DFT results

Compound  Space group  Case  Method  Remark  Result
Z-phase TaCrN  P4/nmm  (100) surface, 7.5 Å film  TM  doubtful: it includes the strain energy of another functional's geometry  surface energy 3.82 J m-2
HfTa5N6  P-3m1  neutral N vacancy (site 1 of 3), 48-atom cell, from the pure elements  r2SCAN meta-GGA  -  E_f 3.42 eV
NiCoYbSi₂  F222  -  HSE06 hybrid DFT  -  calculated band gap 0.00 eV
ordered SrPbSTe₀.₇₅Se₀.₂₅  R3m  -  DFT (PBEsol)  -  atomic volume 29.8 Å³ per atom